DFT results

crystal & case & theory & result \\
\hline
reactant-complex minimum on the gas-phase potential energy surface for the oxidative addition Mo(CH2CHCHCH2)2 + CH3CH2I → Mo(CH2CHCHCH2)2(C2H5)I & triplet spin state & ωB97X-D3(BJ) & C-I distance (bond that the reaction breaks) 2.13 Å; C-I Mayer bond order (bond that the reaction breaks) 0.99; Mo-C distance (bond that the reaction forms) 3.88 Å; Mo-C Mayer bond order (bond that the reaction forms) 0.00; Mo-I distance (bond that the reaction forms) 2.71 Å; Mo-I Mayer bond order (bond that the reaction forms) 0.57 \\
the reactant complex of the gas-phase oxidative addition NiCl2 + CH3CH2I → Ni(C2H5)Cl2I & triplet & ωB97X-D3(BJ) & C-I distance (bond that the reaction breaks) 2.13 Å; C-I Mayer bond order (bond that the reaction breaks) 1.00; Ni-C distance (bond that the reaction forms) 3.68 Å; Ni-C Mayer bond order (bond that the reaction forms) 0.00; Ni-I distance (bond that the reaction forms) 2.60 Å; Ni-I Mayer bond order (bond that the reaction forms) 0.57 \\
the transition state of the gas-phase oxidative addition Ru(acac)2(CO) + CH3CH2I → Ru(C2H5)(acac)2I(CO) & singlet path; acac: acetylacetonate & ωB97X-D3(BJ) & C-I distance (breaking bond) 2.61 Å; C-I Mayer bond order (breaking bond) 0.43; Ru-C distance (forming bond) 2.50 Å; Ru-C Mayer bond order (forming bond) 0.52; Ru-I distance (forming bond) 2.73 Å; Ru-I Mayer bond order (forming bond) 0.76 \\